Task: estimate the PBE0-D3(BJ) result for the gas-phase reaction SnI4 + H2O → SnI3(OH) + HI (remark: not checked against measurements).
Answer: heat of reaction at 298 K (ΔH, negative if exothermic) 92.3 kJ mol⁻¹ and ΔS(298 K, 1 bar) for the reaction 33 J/(mol K)

Q: What does ωB97M-V//PBE0-D3(BJ) give for the gas-phase reaction GeCl4 + NH3 → GeCl3(NH2) + HCl (remark: not checked against measurements)?
A: The heat of reaction at 298 K (ΔH, negative if exothermic) is 36.5 kJ mol⁻¹, the reaction free energy at 298 K and 1 bar is 31 kJ mol⁻¹, the reaction free energy at 500 K and 1 bar is 27 kJ mol⁻¹ and the reaction free energy at 700 K and 1 bar is 22 kJ mol⁻¹.